Relaxed structures from a DFT study of AlH3(N(CH3)3) adsorbed on Ir(111) precovered with 2.5 Me-amd per nm²

They can include metastable forms and reference structures, such as a clean host or a free molecule. Learned potentials proposed many of the starting structures, and made any amorphous part.

A slab (C16H36Ir150N8), relaxed in rev-vdW-DF2 with the first 100 atoms held:
210
Lattice="13.643 0 0 -6.8215 11.8152 0 0 0 30" pbc="T T F"
Ir 1.364 0.788 6
Ir 4.093 0.788 6
Ir 6.821 0.788 6
Ir 9.55 0.788 6
Ir 12.279 0.788 6
Ir 0 3.151 6
Ir 2.729 3.151 6
Ir 5.457 3.151 6
Ir 8.186 3.151 6
Ir 10.914 3.151 6
Ir -1.364 5.514 6
Ir 1.364 5.514 6
Ir 4.093 5.514 6
Ir 6.822 5.514 6
Ir 9.55 5.514 6
Ir -2.729 7.877 6
Ir 0 7.877 6
Ir 2.729 7.877 6
Ir 5.457 7.877 6
Ir 8.186 7.877 6
Ir -4.093 10.24 6
Ir -1.364 10.24 6
Ir 1.364 10.24 6
Ir 4.093 10.24 6
Ir 6.822 10.24 6
Ir 0 0 8.228
Ir 2.729 0 8.228
Ir 5.457 0 8.228
Ir 8.186 0 8.228
Ir 10.914 0 8.228
Ir -1.364 2.363 8.228
Ir 1.364 2.363 8.228
Ir 4.093 2.363 8.228
Ir 6.822 2.363 8.228
Ir 9.55 2.363 8.228
Ir -2.729 4.726 8.228
Ir 0 4.726 8.228
Ir 2.729 4.726 8.228
Ir 5.457 4.726 8.228
Ir 8.186 4.726 8.228
Ir -4.093 7.089 8.228
Ir -1.364 7.089 8.228
Ir 1.364 7.089 8.228
Ir 4.093 7.089 8.228
Ir 6.821 7.089 8.228
Ir -5.457 9.452 8.228
Ir -2.729 9.452 8.228
Ir 0 9.452 8.228
Ir 2.729 9.452 8.228
Ir 5.457 9.452 8.228
Ir 0 1.575 10.456
Ir 2.729 1.575 10.456
Ir 5.457 1.575 10.456
Ir 8.186 1.575 10.456
Ir 10.914 1.575 10.456
Ir -1.364 3.938 10.456
Ir 1.364 3.938 10.456
Ir 4.093 3.938 10.456
Ir 6.822 3.938 10.456
Ir 9.55 3.938 10.456
Ir -2.729 6.301 10.456
Ir 0 6.301 10.456
Ir 2.729 6.301 10.456
Ir 5.457 6.301 10.456
Ir 8.186 6.301 10.456
Ir -4.093 8.665 10.456
Ir -1.364 8.665 10.456
Ir 1.364 8.665 10.456
Ir 4.093 8.665 10.456
Ir 6.821 8.665 10.456
Ir -5.457 11.027 10.456
Ir -2.729 11.027 10.456
Ir 0 11.027 10.456
Ir 2.729 11.027 10.456
Ir 5.457 11.027 10.456
Ir 1.364 0.788 12.684
Ir 4.093 0.788 12.684
Ir 6.821 0.788 12.684
Ir 9.55 0.788 12.684
Ir 12.279 0.788 12.684
Ir 0 3.151 12.684
Ir 2.729 3.151 12.684
Ir 5.457 3.151 12.684
Ir 8.186 3.151 12.684
Ir 10.914 3.151 12.684
Ir -1.364 5.514 12.684
Ir 1.364 5.514 12.684
Ir 4.093 5.514 12.684
Ir 6.822 5.514 12.684
Ir 9.55 5.514 12.684
Ir -2.729 7.877 12.684
Ir 0 7.877 12.684
Ir 2.729 7.877 12.684
Ir 5.457 7.877 12.684
Ir 8.186 7.877 12.684
Ir -4.093 10.24 12.684
Ir -1.364 10.24 12.684
Ir 1.364 10.24 12.684
Ir 4.093 10.24 12.684
Ir 6.822 10.24 12.684
Ir -0.001 0.015 14.913
Ir 2.731 -0.001 14.887
Ir 5.462 0.019 14.916
Ir 8.182 0.018 14.917
Ir -1.365 2.363 14.91
Ir 1.35 2.355 14.912
Ir 4.108 2.357 14.916
Ir 6.824 2.362 14.908
Ir 9.533 2.356 14.917
Ir -2.715 4.713 14.918
Ir -0.011 4.713 14.916
Ir 2.73 4.74 14.915
Ir 5.459 4.725 14.88
Ir 8.195 4.744 14.914
Ir -1.363 7.088 14.881
Ir 1.387 7.076 14.914
Ir 4.096 7.091 14.907
Ir 6.84 7.083 14.914
Ir 9.549 7.088 14.908
Ir -5.442 9.442 14.915
Ir -2.74 9.439 14.916
Ir 2.746 9.437 14.918
Ir 5.447 9.44 14.914
Ir 0.002 9.456 14.884
Ir 4.092 11.81 14.884
Ir 10.893 1.55 17.052
Ir 2.727 1.57 17.059
Ir 1.396 3.938 17.053
Ir 4.105 3.946 17.067
Ir 9.553 3.938 17.067
Ir 6.817 3.964 17.052
Ir -2.698 6.297 17.05
Ir -0.011 6.317 17.06
Ir 5.474 6.28 17.053
Ir -1.349 8.653 17.073
Ir 1.325 8.681 17.065
Ir 6.806 8.686 17.057
Ir -5.455 11.028 17.06
Ir -2.732 11.033 17.061
Ir -0.011 10.982 17.066
Ir 2.726 11.025 17.065
Ir 5.448 11.036 17.062
Ir 0.004 1.58 17.207
Ir 5.457 1.574 17.198
Ir 8.18 1.567 17.196
Ir -1.358 3.938 17.194
Ir 2.727 6.304 17.194
Ir 8.182 6.312 17.197
Ir -4.102 8.668 17.2
Ir 4.081 8.666 17.195
N 8 1.58 19.249
N 2.829 6.46 19.241
N 4.06 8.45 19.243
N 5.657 1.594 19.251
N -0.114 1.742 19.262
N -1.258 3.787 19.251
N 8.271 6.478 19.253
N -4.146 8.474 19.251
H 1.163 0.095 19.427
H 10.044 1.173 19.414
H 3.601 1.273 19.425
H 1.357 4.991 19.44
H 6.817 4.987 19.438
H -1.901 5.77 19.419
H -3.38 10.407 19.435
H 4.762 10.402 19.461
C 6.83 1.676 19.891
C -0.758 2.727 19.899
C 3.557 7.385 19.876
C 8.972 7.423 19.891
C 9.223 1.543 20.047
C -1.845 4.866 20.044
C 2.168 5.43 20.04
C -3.462 9.494 20.043
C 4.754 9.462 20.034
C 0.499 0.689 20.072
C 4.437 1.613 20.054
C 7.601 5.454 20.053
H 5.811 9.182 20.215
H 2.861 4.608 20.303
H -2.431 9.186 20.302
H 4.188 2.635 20.397
H 9.512 2.552 20.401
H 10.766 4.622 20.363
H 8.299 4.651 20.358
H 6.567 11.812 20.489
H 4.507 0.94 20.927
H 9.131 0.863 20.912
H 1.103 1.106 20.896
H -1.235 5.108 20.931
H 7.119 5.88 20.95
H 1.725 5.848 20.96
H -4.017 9.744 20.963
H 4.249 9.653 20.996
C 6.826 1.9 21.389
C -0.935 2.631 21.4
C 3.849 7.202 21.351
C 9.2 7.292 21.383
H 3.848 6.14 21.617
H 4.835 7.609 21.601
H 12.636 1.585 21.719
H 7.742 2.402 21.716
H 5.977 2.526 21.684
H 11.795 3.143 21.723
H 9.148 6.246 21.701
H -3.453 7.677 21.655
H 6.748 0.947 21.939
H -0.086 3.087 21.938
H 3.104 7.711 21.986
H 8.451 7.859 21.963

A slab (C16H36Ir150N8), relaxed in rev-vdW-DF2 with the first 100 atoms held:
210
Lattice="13.643 0 0 -6.8215 11.8152 0 0 0 30" pbc="T T F"
Ir 1.364 0.788 6
Ir 4.093 0.788 6
Ir 6.821 0.788 6
Ir 9.55 0.788 6
Ir 12.279 0.788 6
Ir 0 3.151 6
Ir 2.729 3.151 6
Ir 5.457 3.151 6
Ir 8.186 3.151 6
Ir 10.914 3.151 6
Ir -1.364 5.514 6
Ir 1.364 5.514 6
Ir 4.093 5.514 6
Ir 6.822 5.514 6
Ir 9.55 5.514 6
Ir -2.729 7.877 6
Ir 0 7.877 6
Ir 2.729 7.877 6
Ir 5.457 7.877 6
Ir 8.186 7.877 6
Ir -4.093 10.24 6
Ir -1.364 10.24 6
Ir 1.364 10.24 6
Ir 4.093 10.24 6
Ir 6.822 10.24 6
Ir 0 0 8.228
Ir 2.729 0 8.228
Ir 5.457 0 8.228
Ir 8.186 0 8.228
Ir 10.914 0 8.228
Ir -1.364 2.363 8.228
Ir 1.364 2.363 8.228
Ir 4.093 2.363 8.228
Ir 6.822 2.363 8.228
Ir 9.55 2.363 8.228
Ir -2.729 4.726 8.228
Ir 0 4.726 8.228
Ir 2.729 4.726 8.228
Ir 5.457 4.726 8.228
Ir 8.186 4.726 8.228
Ir -4.093 7.089 8.228
Ir -1.364 7.089 8.228
Ir 1.364 7.089 8.228
Ir 4.093 7.089 8.228
Ir 6.821 7.089 8.228
Ir -5.457 9.452 8.228
Ir -2.729 9.452 8.228
Ir 0 9.452 8.228
Ir 2.729 9.452 8.228
Ir 5.457 9.452 8.228
Ir 0 1.575 10.456
Ir 2.729 1.575 10.456
Ir 5.457 1.575 10.456
Ir 8.186 1.575 10.456
Ir 10.914 1.575 10.456
Ir -1.364 3.938 10.456
Ir 1.364 3.938 10.456
Ir 4.093 3.938 10.456
Ir 6.822 3.938 10.456
Ir 9.55 3.938 10.456
Ir -2.729 6.301 10.456
Ir 0 6.301 10.456
Ir 2.729 6.301 10.456
Ir 5.457 6.301 10.456
Ir 8.186 6.301 10.456
Ir -4.093 8.665 10.456
Ir -1.364 8.665 10.456
Ir 1.364 8.665 10.456
Ir 4.093 8.665 10.456
Ir 6.821 8.665 10.456
Ir -5.457 11.027 10.456
Ir -2.729 11.027 10.456
Ir 0 11.027 10.456
Ir 2.729 11.027 10.456
Ir 5.457 11.027 10.456
Ir 1.364 0.788 12.684
Ir 4.093 0.788 12.684
Ir 6.821 0.788 12.684
Ir 9.55 0.788 12.684
Ir 12.279 0.788 12.684
Ir 0 3.151 12.684
Ir 2.729 3.151 12.684
Ir 5.457 3.151 12.684
Ir 8.186 3.151 12.684
Ir 10.914 3.151 12.684
Ir -1.364 5.514 12.684
Ir 1.364 5.514 12.684
Ir 4.093 5.514 12.684
Ir 6.822 5.514 12.684
Ir 9.55 5.514 12.684
Ir -2.729 7.877 12.684
Ir 0 7.877 12.684
Ir 2.729 7.877 12.684
Ir 5.457 7.877 12.684
Ir 8.186 7.877 12.684
Ir -4.093 10.24 12.684
Ir -1.364 10.24 12.684
Ir 1.364 10.24 12.684
Ir 4.093 10.24 12.684
Ir 6.822 10.24 12.684
Ir 5.455 0.017 14.909
Ir 8.188 0.001 14.884
Ir 10.916 0 14.881
Ir -1.364 2.362 14.882
Ir 1.367 2.361 14.885
Ir 4.093 2.359 14.912
Ir 6.808 2.353 14.916
Ir 9.548 2.388 14.92
Ir 2.74 4.714 14.919
Ir 5.444 4.714 14.912
Ir 8.184 4.729 14.91
Ir 10.898 4.721 14.917
Ir 0.004 4.75 14.917
Ir -1.35 7.081 14.916
Ir 1.363 7.087 14.908
Ir 4.092 7.09 14.879
Ir 6.841 7.077 14.913
Ir 9.533 7.098 14.949
Ir -5.453 9.447 14.924
Ir -2.74 9.44 14.909
Ir 0.018 9.443 14.91
Ir 2.715 9.439 14.918
Ir 5.46 9.451 14.884
Ir -6.807 11.802 14.917
Ir -4.106 11.802 14.913
Ir 6.821 3.93 17.044
Ir 2.759 6.298 17.049
Ir -0.011 1.591 17.065
Ir 2.692 1.567 17.061
Ir 8.196 1.559 17.068
Ir 10.925 1.556 17.066
Ir -1.352 3.915 17.06
Ir 1.354 3.916 17.07
Ir -2.708 6.305 17.051
Ir 5.436 6.313 17.058
Ir -1.366 8.693 17.051
Ir 4.109 8.659 17.074
Ir 6.77 8.661 17.061
Ir -2.703 11.046 17.053
Ir 0.012 11.032 17.057
Ir 2.741 11.047 17.066
Ir 5.434 11.018 17.069
Ir 5.467 1.58 17.201
Ir 4.093 3.934 17.195
Ir 9.557 3.939 17.193
Ir -0.003 6.305 17.195
Ir 8.178 6.291 17.192
Ir -4.072 8.694 17.19
Ir 1.36 8.666 17.199
Ir -5.457 11.022 17.194
N 4.168 3.757 19.249
N 9.415 4.095 19.249
N 8.093 6.027 19.236
N 0.089 6.47 19.249
N -4.01 8.929 19.239
N -5.344 10.85 19.25
N 5.341 1.731 19.253
N 1.32 8.463 19.25
H -1.409 5.03 19.442
H -3.069 7.076 19.442
H 6.755 0.209 19.459
H -0.086 0.4 19.48
H 10.94 2.691 19.51
H 3.479 5.718 19.459
H 7.191 7.9 19.469
H 2.076 10.401 19.456
C 4.643 2.679 19.886
C 8.597 4.957 19.865
C 0.803 7.406 19.887
C -4.55 9.976 19.876
C 0.785 0.045 20.049
C 5.944 0.662 20.047
C 10.053 3.051 20.05
C 3.488 4.781 20.037
C -0.592 5.451 20.045
C 7.246 6.939 20.001
C -3.15 8.024 19.996
C 2.018 9.473 20.044
H 6.209 6.557 20.081
H -2.124 8.43 20.102
H 1.429 0.924 20.243
H 9.385 2.179 20.189
H 2.433 4.504 20.23
H 0.081 4.612 20.307
H 3.058 9.169 20.267
H -1.606 11.673 20.27
H 6.377 1.041 20.988
H 10.378 3.43 21.033
H 3.999 4.976 20.995
H -1.031 5.871 20.966
H 7.648 7.127 21.011
H -3.563 7.8 20.995
H 1.487 9.697 20.984
H -6.402 11.447 21.003
C 8.192 4.694 21.301
C -4.22 10.19 21.339
C 4.347 2.516 21.363
C 1.057 7.255 21.373
H 8.255 3.625 21.532
H 7.156 5.013 21.467
H -3.18 9.905 21.54
H 4.348 1.459 21.648
H 3.36 2.927 21.604
H 2.057 7.624 21.629
H -4.341 11.241 21.619
H 0.998 6.205 21.678
H 5.089 3.035 21.994
H 8.829 5.235 22.021
H 0.328 7.824 21.976
H -4.866 9.587 22

A slab (C16H36Ir150N8), relaxed in rev-vdW-DF2 with the first 100 atoms held:
210
Lattice="13.643 0 0 -6.8215 11.8152 0 0 0 30" pbc="T T F"
Ir 1.364 0.788 6
Ir 4.093 0.788 6
Ir 6.821 0.788 6
Ir 9.55 0.788 6
Ir 12.279 0.788 6
Ir 0 3.151 6
Ir 2.729 3.151 6
Ir 5.457 3.151 6
Ir 8.186 3.151 6
Ir 10.914 3.151 6
Ir -1.364 5.514 6
Ir 1.364 5.514 6
Ir 4.093 5.514 6
Ir 6.822 5.514 6
Ir 9.55 5.514 6
Ir -2.729 7.877 6
Ir 0 7.877 6
Ir 2.729 7.877 6
Ir 5.457 7.877 6
Ir 8.186 7.877 6
Ir -4.093 10.24 6
Ir -1.364 10.24 6
Ir 1.364 10.24 6
Ir 4.093 10.24 6
Ir 6.822 10.24 6
Ir 0 0 8.228
Ir 2.729 0 8.228
Ir 5.457 0 8.228
Ir 8.186 0 8.228
Ir 10.914 0 8.228
Ir -1.364 2.363 8.228
Ir 1.364 2.363 8.228
Ir 4.093 2.363 8.228
Ir 6.822 2.363 8.228
Ir 9.55 2.363 8.228
Ir -2.729 4.726 8.228
Ir 0 4.726 8.228
Ir 2.729 4.726 8.228
Ir 5.457 4.726 8.228
Ir 8.186 4.726 8.228
Ir -4.093 7.089 8.228
Ir -1.364 7.089 8.228
Ir 1.364 7.089 8.228
Ir 4.093 7.089 8.228
Ir 6.821 7.089 8.228
Ir -5.457 9.452 8.228
Ir -2.729 9.452 8.228
Ir 0 9.452 8.228
Ir 2.729 9.452 8.228
Ir 5.457 9.452 8.228
Ir 0 1.575 10.456
Ir 2.729 1.575 10.456
Ir 5.457 1.575 10.456
Ir 8.186 1.575 10.456
Ir 10.914 1.575 10.456
Ir -1.364 3.938 10.456
Ir 1.364 3.938 10.456
Ir 4.093 3.938 10.456
Ir 6.822 3.938 10.456
Ir 9.55 3.938 10.456
Ir -2.729 6.301 10.456
Ir 0 6.301 10.456
Ir 2.729 6.301 10.456
Ir 5.457 6.301 10.456
Ir 8.186 6.301 10.456
Ir -4.093 8.665 10.456
Ir -1.364 8.665 10.456
Ir 1.364 8.665 10.456
Ir 4.093 8.665 10.456
Ir 6.821 8.665 10.456
Ir -5.457 11.027 10.456
Ir -2.729 11.027 10.456
Ir 0 11.027 10.456
Ir 2.729 11.027 10.456
Ir 5.457 11.027 10.456
Ir 1.364 0.788 12.684
Ir 4.093 0.788 12.684
Ir 6.821 0.788 12.684
Ir 9.55 0.788 12.684
Ir 12.279 0.788 12.684
Ir 0 3.151 12.684
Ir 2.729 3.151 12.684
Ir 5.457 3.151 12.684
Ir 8.186 3.151 12.684
Ir 10.914 3.151 12.684
Ir -1.364 5.514 12.684
Ir 1.364 5.514 12.684
Ir 4.093 5.514 12.684
Ir 6.822 5.514 12.684
Ir 9.55 5.514 12.684
Ir -2.729 7.877 12.684
Ir 0 7.877 12.684
Ir 2.729 7.877 12.684
Ir 5.457 7.877 12.684
Ir 8.186 7.877 12.684
Ir -4.093 10.24 12.684
Ir -1.364 10.24 12.684
Ir 1.364 10.24 12.684
Ir 4.093 10.24 12.684
Ir 6.822 10.24 12.684
Ir -0.001 0.002 14.91
Ir 5.456 0.001 14.879
Ir -1.353 2.352 14.917
Ir 1.351 2.352 14.919
Ir 4.096 2.383 14.916
Ir 6.836 2.353 14.916
Ir 9.54 2.351 14.911
Ir -2.725 4.743 14.913
Ir 0.002 4.727 14.882
Ir 2.752 4.714 14.916
Ir 5.458 4.724 14.909
Ir 8.19 4.726 14.883
Ir -4.078 7.082 14.913
Ir -1.363 7.09 14.914
Ir 1.369 7.09 14.884
Ir 4.11 7.075 14.917
Ir 6.81 7.079 14.914
Ir -2.714 9.442 14.916
Ir -0.01 9.44 14.917
Ir 5.457 9.45 14.883
Ir -5.457 9.469 14.913
Ir 2.724 9.472 14.917
Ir -4.11 11.805 14.91
Ir 1.367 11.814 14.909
Ir 4.078 11.809 14.917
Ir 6.855 3.938 17.05
Ir -4.125 8.663 17.049
Ir 2.76 1.577 17.054
Ir 5.454 1.558 17.067
Ir 10.935 1.597 17.059
Ir 9.549 3.935 17.061
Ir -1.352 3.95 17.061
Ir 1.351 3.955 17.063
Ir 0.035 6.281 17.067
Ir 2.695 6.324 17.066
Ir 8.183 6.294 17.064
Ir 1.366 8.645 17.071
Ir 4.089 8.662 17.061
Ir 6.814 8.675 17.063
Ir -2.716 11.045 17.061
Ir -0.033 11.026 17.051
Ir 5.439 10.999 17.055
Ir 0.005 1.58 17.196
Ir 8.193 1.571 17.198
Ir 4.091 3.943 17.192
Ir -2.741 6.309 17.201
Ir 5.452 6.298 17.201
Ir -1.379 8.663 17.194
Ir -5.454 11.035 17.197
Ir 2.734 11.032 17.198
N 0.055 1.378 19.247
N 4.172 4.101 19.244
N -1.436 8.488 19.245
N -5.542 11.198 19.248
N 8.249 1.386 19.251
N 5.409 6.09 19.251
N -2.646 6.482 19.253
N 2.654 11.206 19.253
H 2.662 2.666 19.419
H 7.465 3.314 19.437
H 9.573 4.967 19.437
H -4.071 9.724 19.435
H 4.146 9.758 19.436
H -0.706 10.437 19.441
H -0.644 3.332 19.468
H 6.168 8.023 19.451
C 0.564 0.316 19.884
C 8.775 0.335 19.892
C 4.877 5.038 19.887
C -1.948 7.431 19.888
C -0.642 2.39 20.037
C 7.556 2.399 20.043
C 3.462 3.098 20.038
C 6.096 7.101 20.049
C -0.753 9.511 20.035
C -4.86 10.182 20.049
C 10.329 5.463 20.061
C 3.346 10.196 20.051
H 11.942 2.111 20.21
H 6.528 2.076 20.301
H 4.128 2.265 20.337
H 7.132 6.794 20.294
H 0.287 9.212 20.266
H 2.672 9.368 20.344
H -2.61 4.683 20.407
H 8.097 9.373 20.362
H 2.995 3.54 20.933
H 9.816 5.904 20.933
H -4.382 10.621 20.942
H -0.144 2.578 21.002
H 8.105 2.652 20.966
H 5.551 7.336 20.978
H -1.29 9.737 20.972
H 3.811 10.63 20.953
C 0.291 0.149 21.365
C 8.545 0.203 21.383
C 5.107 4.896 21.377
C -1.708 7.296 21.377
H 12.936 0.529 21.615
H 6.107 5.258 21.646
H -0.72 7.688 21.643
H 7.547 0.572 21.651
H 5.035 3.849 21.688
H -1.744 6.247 21.686
H 7.149 10.908 21.651
H 1.79 10.973 21.701
H 1.022 0.694 21.986
H 9.282 0.782 21.965
H 4.373 5.474 21.962
H -2.459 7.849 21.966

A slab (C16H36Ir150N8), relaxed in rev-vdW-DF2 with the first 100 atoms held:
210
Lattice="13.643 0 0 -6.8215 11.8152 0 0 0 30" pbc="T T F"
Ir 1.364 0.788 6
Ir 4.093 0.788 6
Ir 6.821 0.788 6
Ir 9.55 0.788 6
Ir 12.279 0.788 6
Ir 0 3.151 6
Ir 2.729 3.151 6
Ir 5.457 3.151 6
Ir 8.186 3.151 6
Ir 10.914 3.151 6
Ir -1.364 5.514 6
Ir 1.364 5.514 6
Ir 4.093 5.514 6
Ir 6.822 5.514 6
Ir 9.55 5.514 6
Ir -2.729 7.877 6
Ir 0 7.877 6
Ir 2.729 7.877 6
Ir 5.457 7.877 6
Ir 8.186 7.877 6
Ir -4.093 10.24 6
Ir -1.364 10.24 6
Ir 1.364 10.24 6
Ir 4.093 10.24 6
Ir 6.822 10.24 6
Ir 0 0 8.228
Ir 2.729 0 8.228
Ir 5.457 0 8.228
Ir 8.186 0 8.228
Ir 10.914 0 8.228
Ir -1.364 2.363 8.228
Ir 1.364 2.363 8.228
Ir 4.093 2.363 8.228
Ir 6.822 2.363 8.228
Ir 9.55 2.363 8.228
Ir -2.729 4.726 8.228
Ir 0 4.726 8.228
Ir 2.729 4.726 8.228
Ir 5.457 4.726 8.228
Ir 8.186 4.726 8.228
Ir -4.093 7.089 8.228
Ir -1.364 7.089 8.228
Ir 1.364 7.089 8.228
Ir 4.093 7.089 8.228
Ir 6.821 7.089 8.228
Ir -5.457 9.452 8.228
Ir -2.729 9.452 8.228
Ir 0 9.452 8.228
Ir 2.729 9.452 8.228
Ir 5.457 9.452 8.228
Ir 0 1.575 10.456
Ir 2.729 1.575 10.456
Ir 5.457 1.575 10.456
Ir 8.186 1.575 10.456
Ir 10.914 1.575 10.456
Ir -1.364 3.938 10.456
Ir 1.364 3.938 10.456
Ir 4.093 3.938 10.456
Ir 6.822 3.938 10.456
Ir 9.55 3.938 10.456
Ir -2.729 6.301 10.456
Ir 0 6.301 10.456
Ir 2.729 6.301 10.456
Ir 5.457 6.301 10.456
Ir 8.186 6.301 10.456
Ir -4.093 8.665 10.456
Ir -1.364 8.665 10.456
Ir 1.364 8.665 10.456
Ir 4.093 8.665 10.456
Ir 6.821 8.665 10.456
Ir -5.457 11.027 10.456
Ir -2.729 11.027 10.456
Ir 0 11.027 10.456
Ir 2.729 11.027 10.456
Ir 5.457 11.027 10.456
Ir 1.364 0.788 12.684
Ir 4.093 0.788 12.684
Ir 6.821 0.788 12.684
Ir 9.55 0.788 12.684
Ir 12.279 0.788 12.684
Ir 0 3.151 12.684
Ir 2.729 3.151 12.684
Ir 5.457 3.151 12.684
Ir 8.186 3.151 12.684
Ir 10.914 3.151 12.684
Ir -1.364 5.514 12.684
Ir 1.364 5.514 12.684
Ir 4.093 5.514 12.684
Ir 6.822 5.514 12.684
Ir 9.55 5.514 12.684
Ir -2.729 7.877 12.684
Ir 0 7.877 12.684
Ir 2.729 7.877 12.684
Ir 5.457 7.877 12.684
Ir 8.186 7.877 12.684
Ir -4.093 10.24 12.684
Ir -1.364 10.24 12.684
Ir 1.364 10.24 12.684
Ir 4.093 10.24 12.684
Ir 6.822 10.24 12.684
Ir 5.456 0.016 14.905
Ir 8.188 0.002 14.884
Ir 10.916 0 14.882
Ir -1.364 2.362 14.881
Ir 1.367 2.36 14.885
Ir 4.094 2.36 14.918
Ir 6.809 2.353 14.917
Ir 9.548 2.389 14.922
Ir 2.739 4.716 14.916
Ir 5.444 4.715 14.915
Ir 8.185 4.729 14.909
Ir 10.898 4.722 14.916
Ir 0.004 4.75 14.915
Ir -1.349 7.082 14.915
Ir 1.363 7.086 14.909
Ir 4.093 7.089 14.88
Ir 6.842 7.077 14.915
Ir 9.534 7.098 14.949
Ir -5.453 9.447 14.925
Ir -2.74 9.441 14.907
Ir 0.018 9.444 14.909
Ir 2.716 9.439 14.92
Ir 5.46 9.451 14.886
Ir -6.807 11.801 14.917
Ir -4.106 11.803 14.912
Ir 6.824 3.933 17.044
Ir 2.76 6.3 17.048
Ir -1.365 8.693 17.049
Ir -2.702 11.047 17.047
Ir -0.011 1.591 17.064
Ir 2.691 1.566 17.064
Ir 8.196 1.559 17.072
Ir 10.925 1.557 17.066
Ir -1.351 3.916 17.059
Ir 1.353 3.916 17.065
Ir -2.705 6.305 17.051
Ir 5.436 6.313 17.064
Ir 4.109 8.658 17.076
Ir 6.77 8.661 17.063
Ir 0.012 11.033 17.055
Ir 2.741 11.048 17.066
Ir 5.435 11.019 17.07
Ir 5.467 1.585 17.201
Ir 4.096 3.931 17.195
Ir 9.558 3.941 17.195
Ir 0 6.306 17.194
Ir 8.182 6.292 17.193
Ir -4.069 8.695 17.189
Ir 1.361 8.668 17.198
Ir -5.457 11.021 17.192
N 8.129 6.051 19.241
N 0.111 6.462 19.248
N 1.3 8.48 19.25
N -3.98 8.946 19.235
N -5.323 10.86 19.247
N 5.366 1.743 19.255
N 4.175 3.761 19.252
N 9.444 4.113 19.253
H -1.329 4.965 19.44
H 2.778 5.306 19.4
H 7.215 7.923 19.447
H -0.737 11.604 19.434
H -0.077 0.391 19.5
H 10.952 2.685 19.481
H -3.037 7.095 19.454
H 1.989 10.443 19.456
C 4.831 2.789 19.895
C 8.662 5.001 19.879
C 0.804 7.413 19.887
C -4.505 10.004 19.867
C 0.817 0.062 20.046
C 3.491 4.778 20.05
C -0.528 5.414 20.043
C 7.308 6.984 20.011
C -3.1 8.056 19.987
C 1.962 9.514 20.044
C 6.005 0.697 20.05
C 10.103 3.083 20.054
H -2.07 8.461 20.05
H 1.454 0.955 20.199
H 6.282 6.595 20.154
H 9.427 2.231 20.26
H 0.18 4.602 20.299
H 3.011 9.243 20.269
H 7.033 0.979 20.351
H 4.191 5.536 20.451
H 5.416 0.445 20.948
H 2.923 4.327 20.882
H 10.491 3.485 21.005
H -0.979 5.814 20.967
H 7.754 7.216 20.993
H -3.482 7.86 21.004
H 1.422 9.72 20.983
H -6.33 11.479 21.021
C 8.349 4.801 21.348
C -4.122 10.257 21.311
C 4.987 2.878 21.4
C 1.058 7.267 21.374
H -3.072 9.986 21.475
H 8.415 3.743 21.622
H 7.333 5.144 21.575
H 2.037 7.682 21.638
H -4.239 11.315 21.566
H 5.95 2.463 21.717
H 4.94 3.917 21.742
H 1.047 6.214 21.672
H 4.193 2.317 21.922
H 9.044 5.362 21.996
H 0.298 7.795 21.975
H -4.735 9.667 22.013
